{"compound": "monoclinic HfO2", "space_group": "P21/c", "system": "interstitial Cu, charge +3, atom: O with 1 Cu at 1.83 Å and 3 Hf at 2.18 to 2.24 Å, 1.8 Å from the defect", "method": "r2SCAN meta-GGA", "ground-state partial charge on oxygen from Bader analysis [e]": -1.16, "change in O Bader charge relative to the perfect crystal [e]": 0.14}
{"compound": "pristine am-InGaZnO4 surface", "system": "O atom (bonded to Mo) of intact adsorbed MoO2Cl2, areal coverage of 0.86 per square nanometer", "method": "r2SCAN on r2SCAN+rVV10 geometries", "remark": "one small patch, and a learned potential made the glass; partly dissociated, with a bond stretched by over 18%; at best metastable, as a reacted form is lower", "Bader effective charge of oxygen in the ground state [e]": -0.71}